r²SCAN gives Ta3LaBa4O12 (space group #229) a number of electrons in occupied 5p states per Ba atom of 5.9, an E_F-referenced center of mass of the occupied Ba 5p partial DOS of -14.84 eV, a number of electrons in occupied 5d states per La atom of 1.4, an E_F-referenced center of mass of the occupied La 5d partial DOS of -5.93 eV, a number of electrons in occupied 4f states per La atom of 0.3 and an E_F-referenced center of mass of the occupied La 4f partial DOS of -5.36 eV.

r²SCAN gives Y2Rh5Zn2Ga (space group P4/mbm) a number of electrons in occupied 4s states per Ga atom of 1.2, an E_F-referenced center of mass of the occupied Ga 4s partial DOS of -6.78 eV, a number of electrons in occupied 4p states per Ga atom of 2.2 and an E_F-referenced center of mass of the occupied Ga 4p partial DOS of -3.02 eV.

r²SCAN+U predicts that Ba3CrPu2O9 (space group P3m1) has a number of electrons in occupied 5p states per Ba atom of 5.9, a centre of gravity of the occupied Ba 5p states with respect to the top of the valence band of -11.73 eV, a number of electrons in occupied 3d states per Cr atom of 4.1, a centre of gravity of the occupied Cr 3d states with respect to the top of the valence band of -1.90 eV, a number of electrons in occupied 6d states per Pu atom of 1.7 and a centre of gravity of the occupied Pu 6d states with respect to the top of the valence band of -3.58 eV.

r²SCAN predicts that ordered Hf0.75Ti0.25N (space group #221) has a number of electrons in occupied 5d states per Hf atom of 2.4, an E_F-referenced center of mass of the occupied Hf 5d partial DOS of -4.90 eV, a number of electrons in occupied 3d states per Ti atom of 2.6, an E_F-referenced center of mass of the occupied Ti 3d partial DOS of -3.24 eV, a number of electrons in occupied 2p states per N atom of 4.2 and an E_F-referenced center of mass of the occupied N 2p partial DOS of -5.74 eV.

r²SCAN predicts that Al5Rh3La2 (space group #72) has a number of electrons in occupied 3p states per Al atom of 2.0 and an E_F-referenced center of mass of the occupied Al 3p partial DOS of -2.82 eV.

r²SCAN predicts that Ca5Ba (space group #123) has a number of electrons in occupied 5p states per Ba atom of 6.0 and an E_F-referenced center of mass of the occupied Ba 5p partial DOS of -14.50 eV.

r²SCAN gives Au5Ag2Pt4 (space group #2) a number of electrons in occupied 5d states per Pt atom of 9.1, an E_F-referenced center of mass of the occupied Pt 5d partial DOS of -2.69 eV, a number of electrons in occupied 4d states per Ag atom of 9.8, an E_F-referenced center of mass of the occupied Ag 4d partial DOS of -4.40 eV, a number of electrons in occupied 5d states per Au atom of 9.7 and an E_F-referenced center of mass of the occupied Au 5d partial DOS of -4.22 eV.

r²SCAN+rVV10 gives In2HgCs2Br6 (space group #2) a number of electrons in occupied 5p states per In atom of 1.5, a number of electrons in occupied 4p states per Br atom of 5.5 and a centre of gravity of the occupied Br 4p states with respect to the top of the valence band of -1.73 eV.

r²SCAN+U predicts that SrCoAsO5H (space group #19) has a number of electrons in occupied 4p states per As atom of 1.2, a centre of gravity of the occupied As 4p states with respect to the top of the valence band of -5.46 eV, a number of electrons in occupied 2p states per O atom of 5.1 and a centre of gravity of the occupied O 2p states with respect to the top of the valence band of -3.31 eV.

r²SCAN predicts that PbSbO2Br (space group #63) has a number of electrons in occupied 5p states per Sb atom of 1.6, a centre of gravity of the occupied Sb 5p states with respect to the top of the valence band of -3.61 eV, a number of electrons in occupied 2p states per O atom of 5.0, a centre of gravity of the occupied O 2p states with respect to the top of the valence band of -3.37 eV, a number of electrons in occupied 4p states per Br atom of 5.5 and a centre of gravity of the occupied Br 4p states with respect to the top of the valence band of -1.84 eV.

r²SCAN gives InPdTm (space group #189) a number of electrons in occupied 5d states per Tm atom of 2.0, an E_F-referenced center of mass of the occupied Tm 5d partial DOS of -2.38 eV, a number of electrons in occupied 4d states per Pd atom of 9.3, an E_F-referenced center of mass of the occupied Pd 4d partial DOS of -3.43 eV, a number of electrons in occupied 5s states per In atom of 1.1 and an E_F-referenced center of mass of the occupied In 5s partial DOS of -5.93 eV.

r²SCAN predicts that La2Cu2AsO2S (space group P4mm) has a number of electrons in occupied 5d states per La atom of 1.3, an E_F-referenced center of mass of the occupied La 5d partial DOS of -3.89 eV, a number of electrons in occupied 4f states per La atom of 0.2, an E_F-referenced center of mass of the occupied La 4f partial DOS of -2.92 eV, a number of electrons in occupied 3d states per Cu atom of 9.7 and an E_F-referenced center of mass of the occupied Cu 3d partial DOS of -2.63 eV.

r²SCAN+rVV10 gives U3PaRb4S8 (space group #166) a number of electrons in occupied 4p states per Rb atom of 6.0, an E_F-referenced center of mass of the occupied Rb 4p partial DOS of -12.59 eV, a number of electrons in occupied 6d states per Pa atom of 2.5, a number of electrons in occupied 5f states per Pa atom of 1.8, an E_F-referenced center of mass of the occupied Pa 5f partial DOS of -1.23 eV and a number of electrons in occupied 6d states per U atom of 2.2.

r²SCAN gives CrMn2FeN (space group P4/mmm) a number of electrons in occupied 3d states per Cr atom of 4.8, an E_F-referenced center of mass of the occupied Cr 3d partial DOS of -2.64 eV, a number of electrons in occupied 3d states per Mn atom of 5.6, an E_F-referenced center of mass of the occupied Mn 3d partial DOS of -2.68 eV, a number of electrons in occupied 3d states per Fe atom of 6.7 and an E_F-referenced center of mass of the occupied Fe 3d partial DOS of -2.55 eV.

r²SCAN gives V2Bi4O11 (space group #1) a number of electrons in occupied 2p states per O atom of 4.9 and a centre of gravity of the occupied O 2p states with respect to the top of the valence band of -2.35 eV.

r²SCAN gives Ag2CoLa6 (space group #14) a number of electrons in occupied 4d states per Ag atom of 9.7 and an E_F-referenced center of mass of the occupied Ag 4d partial DOS of -5.17 eV.